Computed values

Crystal & Symmetry & Case & Functional & Remark & Result & experimental value \\
\hline
TaVC(11-20) & P3m1, no. 156 & slab thickness = 4.5 Å & GGA-PBE & - & work function φ 3.69 eV & - \\
Sc2InN3 & P-3m1, no. 164 & point defect S(N) (next to 3 In and 3 Sc), 1 in every 12 substituted & GGA-PBEsol & doubtful: it includes the strain energy of another functional's geometry & substitutional energy 1.47 eV & - \\
SiO2(010) & Cc, no. 9 & slab thickness = 12.8 Å & PBEsol+D3(BJ) & - & E_vac − E_CBM 4.12 eV & SiO2 (phase not stated): electron affinity 0.9 eV \\
Ga2AlN3 & Cm, no. 8 & point defect Cu(i)^×, 36 atoms per supercell, pure elements as reference & MACE-MPA-0 (machine-learned potential) & - & formation energy 4.35 eV & - \\